## the gas-phase dissociative ionization e⁻ + CClI → CCl + I⁺ + 2 e⁻
r²SCAN-D4//ωB97X-D3(BJ) results
reaction threshold energy from thermochemistry at 0 K: 12.40 eV

## gaseous GeO2⁺, doublet, cation of: germanium dioxide
ωB97X-D3(BJ) results
harmonic vibrational frequency of mode 1 of 4 (ascending order): 170 cm-1
harmonic vibrational frequency of mode 2 of 4 (ascending order): 185 cm-1
harmonic vibrational frequency of mode 3 of 4 (ascending order): 729 cm-1
harmonic vibrational frequency of mode 4 of 4 (ascending order): 1074 cm-1

## low-density amorphous InGaZnO4 (5.24 g/cm³), Zn atom (bonded to 4 O; 3.78 Å from the defect) at an O vacancy holding two H (charge +2; as one H on metal and a hydroxyl; the missing O was bonded to 2 Ga and 2 Zn; nearest metals Ga at 1.8 Å, Ga at 1.9 Å, Zn at 2.6 Å, Zn at 3.4 Å and Zn at 3.6 Å)
DFT-r2SCAN results
remark: such values missed their lab check; a learned potential made the glass; includes a lasting rearrangement of the glass
⁶⁷Zn NMR quadrupolar coupling parameter C_Q: 20.6 MHz
η (EFG): 0.35

## the reaction SiCl3CH2CHCH2* → CH2CHCH2* + SiCl3* on Si-terminated MnP-type RhSi(011) (axes b < a < c)
r²SCAN+rVV10//rev-vdW-DF2 results
remark: the same calculation in rev-vdW-DF2 missed its lab check
barrier height from the adsorbed reactant to the transition state: 1.54 eV
TS energy vs. gas-phase reactant: 0.29 eV

## Si (Fd-3m), ordered alloy with As on 1 of 16 Si sites, neutral Si15As cell of symmetry F-43m, in shear on (111) along [11-2], other stresses relaxed
HSE06 on r²SCAN geometries results
remark: on a coarse k-mesh that may miss the band edges
bandgap between the highest occupied and lowest unoccupied states at the maximum of the r2SCAN stress–strain curve (zero if the guest species contributes free carriers): 0.00 eV

## surface reaction WCl6(ads) + Al(ads) → WCl5(ads) + AlCl(ads) on W(110)
rev-vdW-DF2 results
remark: this method puts whole depositions too far uphill
ΔE_rxn (species adsorbed separately): -3.81 eV

## Ti on Hf's site in free-standing monolayer 1T-HfS2
DFT-HSE06 results
remark: the defect holds the carrier little better than the perfect sheet does; such values missed their lab check
transition level (2+/0) above E_v: -0.13 eV
transition level (2+/0) below E_c: 2.32 eV
ε(+2/0) − E_vac: -7.19 eV

## amorphous gallium-zinc oxide (1:2 Ga:Zn), Zn atom (neighbours O at 1.94, 1.99, 2.02 and 2.07 Å; nearest metal Ga at 3.00 Å; 3.81 Å from the defect) at interstitial H (charge 0; as H on metal; nearest metals Zn at 1.7 Å, Zn at 1.9 Å, Ga at 2.9 Å, Zn at 3.6 Å and Ga at 3.7 Å)
DFT-r2SCAN results
remark: a learned potential made the glass; the structure isn't a minimum in HSE06; this form is never the stable one in HSE06
s-like net spin within the atom's PAW radius: -0.001 electrons
atomic p spin population (PAW sphere): 0.000 electrons
atomic d spin population ρ_d within the PAW radius: 0.004 electrons

## decomposition of chemisorbed or physisorbed CH3CH2CH2CH2 to surface-bound CH3CH2CH2CH and H on Co/Si-terminated CoSi(100)
harmonic transition-state theory on optB88-vdW//rev-vdW-DF2 results
remark: the same calculation in rev-vdW-DF2 missed its lab check on barriers
decadic logarithm of the forward rate coefficient in s⁻¹ at 200 °C: 7.4
decadic logarithm of the forward rate coefficient in s⁻¹ at 300 °C: 8.3
decadic logarithm of the forward rate coefficient in s⁻¹ at 400 °C: 9.0
log10(k_rev/s⁻¹) at 300 °C, per site at unit coverages: 12.0

## H2* → 2 H* on CH2CHCHCH2-precovered Ru(0001) (2.0 CH2CHCHCH2/nm²), surface cell area 1.02 nm²
optB88-vdW//rev-vdW-DF2 results
remark: the same calculation in rev-vdW-DF2 missed its lab check on clean surfaces' barriers
reverse reaction barrier with respect to separately adsorbed products: 0.72 eV
TS energy vs. gas-phase reactant: -0.32 eV
change in apparent activation energy relative to the clean surface, both measured from the gas phase: 0.07 eV

## Pt/a-SiO2/Pt metal–insulator–metal (MIM) stack with (111) electrode faces, int. 2
DFT-r2SCAN results
remark: one small model of the interface; the same calculation in HSE06 failed its lab check
electron injection barrier from the gate Fermi level into the oxide conduction band: 3.69 eV

## bare aluminum (111) facet, 0.83 nm² surface cell
r²SCAN+rVV10 results
work function (WF): 4.19 eV

## first transition state in the aqueous cleavage of the Si-Ge bond of Si(GeH3)(OH)2-GeH3 (a cluster model of SiGe) by HF with HCl, 3 further explicit waters, etchant at 1 mol/L, its parts already together, associative path; at this point: Si-F forms and H transfer
ωB97M-V/SMD//B3LYP-D4 results
Wiberg bond order between the central Si and the leaving Ge: 0.90
IAO-derived charge of the silicon center: 1.21 e
IAO-derived partial atomic charge on the Ge being displaced: 0.17 e
WBI(Si–F, forming): 0.22

## an SnS-type monolayer of SnS, uniform polarization reversal at fixed lattice, at the transition state
r²SCAN+rVV10 results
remark: not checked against measurements
min. Sn-S bond length (Sn CN 5): 2.54 Å
maximum Sn–S bond length for Sn with coordination number 5: 3.23 Å

## germanium (Ge) (Fd-3m, No. 227), full 60° dislocation, Burgers vector 1/2⟨110⟩, line along ⟨110⟩, glide plane (111), core structure: shuffle set, reconstructed, split or spread over 6 Å, dipole array with cores 18 Å apart
HSE06 on r²SCAN geometries results
remark: not checked against measurements; the cell has little or no gap, so it may not be converged; a split core, whose energy depends on the cell; an electronic state is unsure
total dislocation energy per unit length, core plus elastic: 1.002 eV/Å

## Mo substituting for Al at the Σ3 (112)[1-10] symmetric tilt grain boundary in CsCl-type NiAl, 2.49 solute atoms per nm²
r²SCAN + Landauer transport results
remark: this method missed its lab check on pure metals' clean boundaries; may not be converged
impurity-induced excess boundary resistance (resistance × area): 0.542 fΩ m²
RA product: 0.833 fΩ m²
⟨R⟩, average electron reflection probability: 46.6 %
area-normalized Landauer conductance: 0.5592 ×10¹⁵ S/m²

## the reaction N2H4* → 2 NH2* on Mo(110) precovered with 8.0 O per nm², 1.12 nm² cell
r²SCAN+rVV10//rev-vdW-DF2 results
remark: the same calculation in rev-vdW-DF2 missed its lab check on clean surfaces' barriers; any barrier to entering the layer is left out
TS energy vs. gas-phase reactant: -1.23 eV

## HF-mediated Si–N bond cleavage in the SiF3-NHSi(OH)3 cluster model of SiN_x in water, explicit solvation by 3 further H2O, 1 mol dm⁻³ etchant, by an associative mechanism
ωB97M-V/SMD//B3LYP-D4 results
remark: this method missed its lab check
electronic complexation energy (reactant complex minus separated reactants): -36.8 kJ/mol
electronic energy of TS1 (Si–F bond formation and H transfer) relative to the separated reactants: -34.1 kJ/mol
electronic energy of the first intermediate (adduct) relative to the separated reactants: -75.9 kJ/mol
TS2 electronic energy (H transfer, vs. free reactants): -55.4 kJ/mol
electronic energy of the second reaction intermediate (adduct) measured from the reactants at infinite separation: -96.2 kJ/mol
third-transition-state electronic energy ΔE measured from the isolated reactants (Si–O bond making): -86.2 kJ/mol

## gaseous La(iPrCp)2⁺, singlet, rearranged, cation of: bis(isopropylcyclopentadienyl)lanthanum
ωB97X-D3(BJ) results
zero-point vibrational energy (ZPVE): 9.251 eV

## H3PO4-aided reaction of Si(NHSiH3)F2-NHSiH3 (SiN cluster model) with liquid water to break the Si-N bond, explicit solvation by 3 further H2O, 1 mol dm⁻³ etchant, by an associative mechanism
ωB97M-V/SMD//B3LYP-D4 results
remark: this method missed its lab check
electronic complexation energy (reactant complex minus separated reactants): -29.7 kJ/mol
electronic energy of the first transition state (Si-O bond formation) relative to the separated reactants: -35.1 kJ/mol
electronic energy of the first intermediate (adduct) relative to the separated reactants: -43.1 kJ/mol
ΔE_elec of transition state TS2 (2-fold H transfer) vs. separated reactants: -33.6 kJ/mol
electronic energy of the second reaction intermediate (adduct) measured from the reactants at infinite separation: -68.6 kJ/mol
electronic energy of the hydrogen-transfer transition state (TS3) referenced to the infinitely separated reactants: -31.2 kJ/mol

## baddeleyite-type hafnium oxide, Al_Hf–H_i complex, charge -2, C1 symmetry, local vibrational mode: the highest of 3
PBEsol at r²SCAN's lattice results
wave number within the harmonic approximation: 1349 cm-1

## gas-phase dissociative ionization e⁻ + ZnMe(CF3) → Zn(CF3)⁺ + CH3 + 2 e⁻
PBE0-D3(BJ)//ωB97X-D3(BJ) results
remark: not checked against measurements
reaction threshold energy from thermochemistry at 0 K: 11.21 eV

## a 5-layer stack of BN in Ab Ca Ab Bc Ca stacking, sites lettered from the bottom, anions in capitals
HSE06 on r²SCAN+rVV10 geometries results
remark: not checked against measurements
calculated VBM–CBM gap: 5.46 eV

## the gas-phase reaction PMe2Br → PMe2 + Br
CCSD(T)//PBE0-D3(BJ) results
bond strength as the dissociation enthalpy at T = 298 K: 290.1 kJ/mol

## the gas-phase dissociative electron attachment e⁻ + SnCl3(SMe) → SnCl2(SMe)⁻ + Cl
PBE0-D3(BJ)//ωB97X-D3(BJ) results
remark: not checked against measurements
reaction threshold energy from thermochemistry at 0 K: -0.01 eV

## trivalent Si center back-bonded to two N atoms and one O atom near the Si(001)/Si4O5N2 interface, 1.9 Å into the amorphous Si4O5N2 from interface 1, total charge 0, reaction: Si• + H2O → Si-OH + H
RPBE results
remark: one path at one site in one model; an end point may not be fully relaxed; not checked against measurements
E_FS − E(DB⁰) − E(H2O, gas): 0.26 eV

## monoclinic (P21/c) HfO2 with Ti on 6.25% of the cation sites, clamped to the polar phase's (001) plane at -1% biaxial strain, in its own lowest orientation, one quasi-random Hf30Ti2O64 cell
r²SCAN+rVV10 results
mean atomic charge of Ti from Bader analysis: 2.35 e
mean atomic charge of Hf from Bader analysis: 2.72 e
mean atomic charge of O from Bader analysis: -1.35 e

## Li8Pb3 (R-3m, No. 166), r2SCAN lattice parameters and atomic positions
HSE06 + Boltzmann transport with a constant relaxation time results
remark: the same calculation in r2SCAN missed its lab check on Hall coefficients for a constant mean free path; so anisotropic that a polycrystal's value can lie far from the mean
ordinary low-field Hall coefficient R_H for B ∥ a at 295 K (negative for electrons): -0.785 ×10⁻¹⁰ m³/C
low-field ordinary Hall coefficient R_H at 295 K for B ∥ c: 3.04 ×10⁻¹⁰ m³/C
orientationally averaged weak-field ordinary Hall coefficient at 295 K: 0.492 ×10⁻¹⁰ m³/C

## β-Si3N4(0001) with 6.0 NH2/nm² and 6.0 NH/nm², band of the N-H stretch of weakly hydrogen-bonded NH bonded to two Si (one mode per cell) at the reacting site before the step N-MoF5* + NH3 → N-MoF4(NH2)* + HF (earlier: MoF6 binds at N-H and loses F as HF; one surface proton had also moved), cell area 1.5 nm²
r²SCAN+rVV10 results
remark: such values missed their lab check in r2SCAN+rVV10; rough for a hydrogen-bonded group
anharmonic vibrational frequency in the Morse approximation: 3182 cm-1

## SiH2 adsorbed on the Si-terminated NiSi2(111) surface
rev-vdW-DF2 results
net Bader charge of the adsorbate: 0.16 e
change in work function due to adsorption of one adsorbate per 1.15 nm²: -0.06 eV
highest harmonic wavenumber of the adsorbate: 2151 cm-1

## wurtzite Al0.67Sc0.33N with Y on 8.33% of the cation sites, (0001) film at +1% biaxial strain, one quasi-random Al28Sc16Y4N48 cell, uniform polarization reversal through the layered hexagonal structure
DFT (LDA) results
remark: not checked against measurements
energy barrier for polarization reversal: 119.7 meV per formula unit
end-point energy difference of the switching path (final minus initial) at fixed dopant arrangement: 3.8 meV per formula unit

## amorphous In-Ga-Zn-O (In:Ga:Zn = 10:1:1), O atom (bonded to 3 In; 3.63 Å from the defect) at an O vacancy (charge +2; the missing O was bonded to 3 In; nearest metals In at 2.3 Å, In at 2.5 Å, In at 3.0 Å, In at 3.2 Å and In at 3.5 Å)
DFT-r2SCAN results
remark: not checked against measurements; a learned potential made the glass; without the cell's charged background, about 0.2 eV higher per unit of positive charge; with the core hole its sign may differ
O 1s binding energy shift in the initial-state approximation, relative to the O mean in the pristine film: 0.09 eV
initial-state oxygen 1s core-electron binding energy minus that of the same atom without the defect: 0.08 eV